DFT results

Al₃GaAs₄ [P4̄3m, cubic] by DD-r²SCANH with spin-orbit coupling => excess of the least direct gap over the band gap by DD-r2SCANH 0.18 eV
tetragonal TiZn₂O₄ by HSE06 hybrid DFT => complexity factor of the electrons in HSE06 0.9, electron mass in HSE06, in the lightest direction 1.36 mₑ, electron mass in HSE06, in the heaviest direction 2.12 mₑ, least vertical distance from the electrons' band to the next, near its edge, in HSE06 0.30 eV, assured complexity factor of the electrons in HSE06 0.9, assured density-of-states mass of the electrons in HSE06 1.68 mₑ